Calculated properties

interstitial O in the Pt(111) subsurface, least tightly bound of 2 adsorbed O per cell (4.2 per nm²), incorporated at its most favorable site 2.15 to 4.3 Å into the slab, with the others kept on the surface
functional: BEEF-vdW on rescaled rev-vdW-DF2 geometries
remark: the same calculation in rev-vdW-DF2 missed its lab check on pure metals
energy relative to adsorbed O: 2.19 eV

interstitial O in the subsurface of Al-terminated NiAl(100), O adlayer at 4.5 at./nm² (3 at./cell), most weakly held atom buried at its energetically preferred site no more than 2.15 Å down, rest of the layer still on the surface
functional: r2SCAN+rVV10 on rescaled rev-vdW-DF2 geometries
remark: the same calculation in rev-vdW-DF2 missed its lab check on pure metals; the layer reconstructs the surface, and other reconstructions may be lower; a host atom moved far off its site
energy relative to adsorbed O: 2.26 eV